First-principles data

Q: What does PBEsol ΔSCF on r2SCAN+rVV10 geometries give for a surface Cu atom (bonded to 9 Cu, and to N of the adsorbate; 0.3 Å above the adsorbate-free surface's top heavy atom; one of 2 alike) beside intact adsorbed Ti(NMe2)4 on uncovered (111) face of copper (coverage 0.67 per nm²) (remark: its lab check passed, but had no case like this)?
A: The binding energy of the Cu 2p3/2 photoemission line (zero at the Fermi level, calibrated using one measured line) is 932.58 eV and the Cu 2p3/2 core-level shift with respect to the substrate line is -0.23 eV.